Compound & Space group & System & experiment & Method & Calculated band gap [eV] \\
\hline
orthorhombic BaSrZrTiO6 & Pmmm & - & - & r²SCAN & 2.7 \\
(10-10)-oriented trigonal Ga3AlIn2N6 surface & P31m & t_film = 14.8 Å & - & optB88-vdW & 1.3 \\
orthorhombic HfVO4 & Cmmm & - & - & HSEsol & 2.4 \\
Rb2K2AlGa3H16 & Fmmm & - & - & PBEsol & 0.3 \\
monoclinic Pb2SnO3 & P21/m & isolated sheet, 2L & - & LDA & 1.1 \\
orthorhombic Nb2Co2NiPtSi4 & C222 & - & - & PBE & 0.0 \\
orthorhombic Pb3HgSeTe3 & Amm2 & - & - & HSE06 & 0.5 \\
tetragonal WSi2 & I4/mmm & (001) surface, 11.8 Å film & WSi2 (hexagonal, P6222): band gap 0.4 eV (film, from temperature dependence of resistivity, resistivity versus temperature) & LDA & 0.0 \\